When the O adlayer formed by exposing a monolayer of Mo on W(110) to 13.6 langmuir of O<sub>2</sub> at 350 K is calculated with r2SCAN (VASP), the adsorption energy of the last O atoms added is -4.20 eV and the average oxygen chemisorption energy is -4.40 eV.